Computed values

DFT (r2SCAN) predicts that ZrCr2AlC2 [P63/mmc] (on the lattice of TiCr2AlC2) has an average nearest-neighbor distance of 2.123 angstrom and an average Zr-site bond length (6 nearest neighbors) of 2.281 angstrom.
DFT (r2SCAN) predicts that BaSr2Ti3O9 [P-3m1] (+2.4% uniaxial strain along [11-20], other dimensions held) has an average nearest-neighbor distance of 2.139 angstrom, a shortest bond length from Ba to its first coordination sphere of 2.806 angstrom and a first-shell Ba bond distance (max.) of 2.856 angstrom.
DFT (r2SCAN) predicts that Sc4SnSe3 [Cmmm] (on the lattice of Sc4GeSe3) has an average nearest-neighbor distance of 2.722 angstrom and an average Sn-site bond length (6 nearest neighbors) of 2.785 angstrom.
DFT (r2SCAN) predicts that Sr3Hg2P4 [C2/m] (+3% biaxial strain in the (010) plane, other dimensions held) has an average nearest-neighbor distance of 2.733 angstrom, a shortest bond length from P to its first coordination sphere of 2.249 angstrom and a first-shell P bond distance (max.) of 3.267 angstrom.
DFT (r2SCAN) predicts that Ti3NbMn4 [Pmmm] (+2.25% shear strain between [010] and [100]) has an average nearest-neighbor distance of 2.556 angstrom, a shortest bond length from Mn to its first coordination sphere of 2.547 angstrom and a first-shell Mn bond distance (max.) of 2.622 angstrom.
DFT (PBEsol) gives MgFeSn [P4/nmm] (spins up-down-up-down) an average nearest-neighbor distance of 2.724 angstrom.
DFT (PBEsol) predicts that Y3GeN [Pm-3m] (on the lattice of La3GeN) has an average nearest-neighbor distance of 2.687 angstrom and an average Y-site bond length (2 nearest neighbors) of 2.482 angstrom.
r2SCAN+D3(BJ) predicts that VSCl [C2/m] (-2.4% uniaxial strain along [010], other dimensions held) has an average nearest-neighbor distance of 2.326 angstrom, a shortest bond length from S to its first coordination sphere of 2.267 angstrom and a first-shell S bond distance (max.) of 2.272 angstrom.
rVV10 predicts that CH7Al3O [P-1] (on the lattice of CH7Ga3O) has an average nearest-neighbor distance of 1.525 angstrom and an average distance from the Al site to the atoms in its nearest-neighbour shell of 1.645 angstrom.
DFT (r2SCAN) predicts that Pd2Pt2Al [I4/mmm] (+3% uniaxial strain along [100], other dimensions held) has an average nearest-neighbor distance of 2.664 angstrom, a shortest bond length from Pd to its first coordination sphere of 2.576 angstrom and a first-shell Pd bond distance (max.) of 2.917 angstrom.
r2SCAN+rVV10 predicts that Ge2Al2S5 [P-3m1] (on the lattice of Ge2Ga2S5) has an average nearest-neighbor distance of 2.509 angstrom and an average Al-site bond length (3 nearest neighbors) of 2.344 angstrom.
DFT (PBEsol) predicts that Ag2PdSe2 [Cmc21] (on the lattice of Na2PdSe2) has an average nearest-neighbor distance of 2.547 angstrom and an average distance from the Ag site to the atoms in its nearest-neighbour shell of 2.912 angstrom.